Computed values

TaNb3V2C3 in Cm, #8 by PBEsol -> average volume per atom 12.7 Å³ per atom
Mo2S3Se in P-6m2 by PBE+D3(BJ) -> average volume per atom 17.9 Å³ per atom